First-principles data

argutite (germanium oxide), vacancy–Sb complex (VGe–SbGe), charge-state-specific ground-state geometry; DFT-HSE06 (remark: the supercell may bias an open shell's anisotropy; not checked against measurements); (-2/-3) charge transition level above the VBM at -1.5% hydrostatic volume change: 1.804 eV; (-2/-3) charge transition level above the VBM at +1.5% hydrostatic volume change: 1.740 eV; ε(-2/-3) − E_VBM at -2% biaxial (001) strain: 1.836 eV; ε(-2/-3) − E_VBM at +2% biaxial (001) strain: 1.716 eV; (-2/-3) charge transition level above the VBM at -1% strain under uniaxial stress along [100], most favorable defect orientation: 1.799 eV; (-2/-3) charge transition level above the VBM at +1% strain under uniaxial stress along [100], most favorable defect orientation: 1.781 eV
non-crystalline SiO2 with 4.1 F atoms per square nanometre, ligand transfer F* + Ga(NMe2)3 → NMe2* + GaF(NMe2)2, which hands NMe2 to a top Si atom (originally bonded to 3 O and 1 F), 1.45 nm² surface cell; r²SCAN+rVV10 (remark: this method missed its lab check on barriers; a lower path may exist; one patch of a glass that a learned potential made; the saddle may be that of another motion; the surface is metastable, as it has a lower form); intrinsic activation energy (relative to the adsorbed reactant): 0.66 eV; transition-state energy relative to the separated reactants: -0.23 eV; reverse barrier (from the adsorbed state): 1.00 eV
NaCl-type AlN with beryllium substituting for 18.8% of the cations and charge-balancing vacancies at 6.25% of the nitrogen positions, stress-free, Al39Be9N45 SQS supercell, one configuration; DFT (LDA) (remark: not checked against measurements); lattice parameter a: 3.994 angstrom
wurtzite gallium(III) nitride (No. 186), Rh at an interstitial site (Rh_{i}), charge +2, spin 1/2, about Cs symmetry, nucleus: Ga with 4 N at 1.92 to 1.96 Å, 3.88 Å from the atom with the most spin; r²SCAN on HSE06 geometries; ⁶⁹Ga quadrupolar coupling constant CQ: 11.7 MHz; spin density integrated over the atom's Voronoi cell: 0.009 electrons
interstitial O in amorphous In-Ga-Zn oxide (In:Ga:Zn = 3:2:1), at a site where it rests at charge 0 as a peroxide ion, with O bonded to In at 2.11 Å, In at 2.34 Å, In at 2.56 Å, and O bonded to In at 2.17 Å, In at 2.26 Å, In at 2.31 Å, Fermi level at the conduction band minimum, against ½O2; HSE06 (relaxed in HSE06) (remark: a learned potential made the glass; not checked against measurements, and a related check on crystals missed; one site in one model; includes a lasting rearrangement of the glass); E_form, charge state -1: 0.35 eV
Ru(Me-amd)2(CO)2 adsorbed on Ru(10-15) precovered with 1.8 Me-amd per nm², 1.69 nm² cell, Me-amd: N,N'-dimethylacetamidinate; rev-vdW-DF2; longest C–C bond in the adsorbed species: 1.51 angstrom; max. Ru-C bond length (adsorbate): 1.93 angstrom; max. C-O bond length (adsorbate): 1.25 angstrom
ordered Mg0.25Zn0.75Se (No. 215), Ag incorporated on the Zn sublattice (AgZn), chemically ordered alloy; DD-RSH-CAM (remark: this method missed its lab check on levels); zero-phonon line energy E_ZPL for capture of an electron by the defect with charge 0: 2.59 eV; relaxation energy for electron capture in charge state 0: 0.26 eV; average vibrational quantum for electron capture by a centre of charge 0: 25 meV; lower-bound Huang-Rhys factor for capture of an electron by the defect with charge 0: 10.4; classical electron capture barrier for charge state 0: 5.22 eV; PL peak position for radiative electron capture by the 0 charge state: 2.33 eV
vapor-phase ligand metathesis of RhH2F4 with SiH4 giving RhH3F3 and SiH3F; ωB97X-D3(BJ) (remark: a species has a lower, rearranged form; a species is a high-lying quartet, not what would really form); ΔrS(298 K, 1 bar): 19.4 J/(mol K); ZPE correction to ΔH_rxn: 9.7 kJ/mol
F-terminated Si0.5Ge0.5(100)-(2×1) with one F per dimer atom, etch step (*Si)GeF3 + *Ge-F → *Si + *Ge + GeF4(g) (GeF4 leaving, with a neighbour's F; once the site has reacted with 2 F2), at the Ge that starts bonded to F at 1.70, F at 1.76, F at 1.76, F at 2.27 and Si at 2.37 Å, whose 2.37 Å bond breaks, 1.22 nm² cell; rev-vdW-DF2//r²SCAN+rVV10 (remark: r2SCAN+rVV10 missed its lab check on barriers; a higher saddle may lie on the way; may include the relief of strain in an etched pit; one random arrangement of the alloy; the saddle covers only a later part of the step; the saddle covers only part of the step); reverse activation energy relative to the adsorbed products: 0.54 eV
Ti(CH3)Cl3* dissociation into Ti(CH3)Cl2* and Cl* on Si-terminated C54 TiSi2(111) with 8.8 Si adatoms per nm², surface cell area 1.36 nm²; optB88-vdW//rev-vdW-DF2 (remark: the same calculation in rev-vdW-DF2 missed its lab check on clean surfaces' barriers); transition-state energy relative to the adsorbed reactant: 0.43 eV; Ea,app (from the gas-phase reactant): -0.18 eV; ΔEa,app (covered − clean), with gas-phase reference states: 0.16 eV
reaction AlH2(EtCp)* → AlH(EtCp)* + H* on Al-terminated Ni2Al3(10-11); r²SCAN+rVV10//rev-vdW-DF2 (remark: this method puts whole depositions too far uphill; an adsorbate's ring lies on the surface, and has nearly left its metal); ΔrE for separately adsorbed species: 0.17 eV
Si–Si scission by aqueous NH4⁺/HF2⁻ in SiH(OH)2-SiH3 (Si cluster model), 3 additional explicit water molecules, 1 M preassociated etchant, associative pathway; ωB97M-V/SMD//B3LYP-D4 (remark: this method missed its lab check); G_rel of the reactant complex (RC) at 25 °C, with the infinitely separated reactants set to zero: 15.2 kJ/mol; Gibbs free energy change at 25 °C from the separated reactants to transition state 1 (Si-F bond-forming step): 47.0 kJ/mol; ΔG(INT1, adduct) at 25 °C relative to separated reactants: 38.1 kJ/mol; Gibbs free energy of TS2 (Si–Si bond cleavage) relative to the separated reactants at 25 °C: 58.9 kJ/mol; free energy of intermediate 2, with the bond cleaved and a new group on the centre, relative to the isolated reactants at 25 °C: 40.7 kJ/mol; G(product complex) − G(separated reactants) at 25 °C: -119.0 kJ/mol
SiH3Cl* → SiH2Cl* + H* step on Ni/Si-terminated NiSi(111) carrying 1.9 preadsorbed N,N'-dimethylacetamidinate (Me-amd) ligands per nm², 1.54 nm² cell, Me-amd: N,N'-dimethylacetamidinate; rev-vdW-DF2 (remark: this method missed its lab check on clean surfaces' barriers; the layer rearranges into a higher form than its reference, and a lower one may exist; the search may have missed a lower arrangement of the layer; the barrier may be too low, as DFT didn't follow the whole path; getting through the layer probably has a higher barrier); reverse activation barrier from the separately adsorbed products: 1.20 eV; Ea,app (from the gas-phase reactant): -0.35 eV
elemental silver (No. 225), suspended (111)-oriented film, 1.19 nm in thickness,, 5 atomic planes, ordered array of 6.9 O adatoms per nm² on the upper surface; PBEsol on rescaled r²SCAN geometries; density of states at the Fermi energy per conductor atom: 0.398 states/(eV atom)
corundum (aluminium oxide), Cu incorporated on the Al sublattice (CuAl), net spin moment: 1 μB for charge -1, 0 μB for charge -2; DFT-HSE06 (remark: such barriers missed their lab check, and real ones can be far lower); ΔEb for electron capture, q = -1 (classical, from potential energy curves along the configuration coordinate): 0.54 eV; Marcus activation energy for electron capture by the defect in charge state -1: 0.34 eV; hole capture barrier from Marcus theory (initial charge state -2): 2.00 eV
gaseous Sc(NCO)3, name: tris(isocyanato)scandium; G0W0@ωB97X-D3(BJ)//ωB97X-D3(BJ) (remark: not checked against measurements); binding energy of the occupied level numbered 7 from the HOMO, degenerate sets counted once: 28.5 eV; binding energy of the occupied level numbered 8 from the HOMO, degenerate sets counted once: 34.0 eV
trimolybdenum silicide (No. 223), B at an interstitial site (B_{i}), additional low-energy B_i geometry, neighbours Mo ×5 and Si ×2, nearest pristine-lattice Mo site at 1.51 Å; r²SCAN+rVV10 on rescaled r²SCAN geometries (remark: not checked against measurements); energy above the r2SCAN ground-state configuration (B coordinated by 1 Si and 4 Mo, ZPE not included): 0.07 eV
second transition state in the aqueous cleavage of the Ge-O bond of Ge(OH)3-OSiH3 (a cluster model of SiGe's oxide) by acid hydrolysis with H3O⁺, 2 further explicit waters, etchant at 1 mol/L, associative path; at this point: H transfer; B3LYP-D4/C-PCM; Ge–O distance to the leaving group: 1.907 angstrom; magnitude of the unstable-mode frequency: 493 1/cm
Cu2O(111) (clean surface), Si atom (in ClH2Si; bonded to 2 H and Cl, and to O of the surface) of reacted SiH2Cl2 (split into ClH2Si (on Cu and O) and Cl (on Cu)), adsorbed at a surface density of 0.81 × 10¹⁴ per cm²; r²SCAN+rVV10 (remark: another termination may be more stable; the surface is metastable, as it has a lower form; includes a rearrangement of the slab; other products may be lower); bonded Si–H distance: 1.47 angstrom; bonded Si–Cl distance: 2.18 angstrom; interatomic distance of the Si-O bond (adsorbate to substrate): 1.64 angstrom; z coordinate relative to the highest non-hydrogen atom of the slab without adsorbate: 1.5 angstrom
gas-phase reaction Rh(C5Me5)(cod) → Rh(cod) + C5Me5, cod: 1,5-cyclooctadiene; a collision-limit estimate on ωB97M(2)//PBE0-D3(BJ) (remark: not checked against measurements; far from the other functionals); log10 of an upper bound on the high-pressure rate constant in s⁻¹ at 200 °C: -27.7; log10 of an upper bound on the high-pressure rate constant in s⁻¹ at 300 °C: -19.3; log10 of an upper bound on the high-pressure rate constant in s⁻¹ at 400 °C: -13.4
the gas-phase dissociative electron attachment e⁻ + GeF4(PH3) → GeF4⁻ + PH3; CCSD(T)//ωB97X-D3(BJ) (remark: not checked against measurements); thermochemical threshold at 0 K: -1.23 eV
4H-SiC (P63mc), Be on C's site, 4H polytype, charge +1, spin 3/2, on the quasi-cubic site of C, about C3v symmetry, nucleus: Si with 3 C at 1.85 Å and 1 Be at 2.11 Å, 2.11 Å from the atom with the most spin; DFT-HSE06 (remark: this charge is never the stable one; the isotropic part lacks core polarization); ²⁹Si isotropic hf coupling (Axx + Ayy + Azz)/3: -21.6 MHz; anisotropic ²⁹Si hyperfine constant b (A∥ = a + 2b): -13.5 MHz
gas-phase reaction Ga(SiCl3)Cl2 → GaCl2 + SiCl3; a collision-limit estimate on r²SCAN-D4//PBE0-D3(BJ) (remark: not checked against measurements); log10 of an upper bound on the high-pressure rate constant in s⁻¹ at 400 °C: -0.6
wurtzite zinc(II) oxide (No. 186), Ir incorporated on the Zn sublattice (IrZn), Q = +2, S = 1/2, point group ~Cs; PBEsol on HSE06 geometries (remark: sensitive to the k-mesh); combined contribution of all iridium atoms to the net spin magnetisation: 0.45 electrons; combined contribution of all oxygen atoms to the net spin magnetisation: 0.39 electrons; combined contribution of all zinc atoms to the net spin magnetisation: 0.17 electrons